orthorhombic GaScO3 in Pcca, orthorhombic by N12-SX => calculated band gap 5.65 eV
tetragonal GaBP2 in P-4m2, tetragonal, +1.6% strain along the [100] axis, no transverse cell relaxation by LDA (remark: doubtful: the gap is so narrow that the bands may be crossed or inverted) => calculated band gap 0.14 eV
hexagonal InP in P63/mmc, hexagonal, at a pressure of 2 GPa by r2SCAN+rVV10 => calculated band gap 0.00 eV; vs experimental value: InP (phase not stated) at ambient pressure: band gap 1.35 eV (direct, approximate)
monoclinic CdPbSrO2Br2 in Cm, monoclinic, using the BaPbCdO2Br2 cell parameters by PBEsol => calculated band gap 2.76 eV
rhombohedral Li5NCl2 in R-3m, rhombohedral by HSE06 => calculated band gap 3.12 eV
rhombohedral CdZnRbBO3Cl2 in R3, rhombohedral by DD-r2SCANH => calculated band gap 7.28 eV
orthorhombic SiSe in Cmc21, orthorhombic by HSE06 => calculated band gap 1.07 eV
orthorhombic Cu4CdSrO6 in Pmm2, orthorhombic, +3.6% isotropic strain within the (001) plane by rMS-RPBEl => calculated band gap 0.00 eV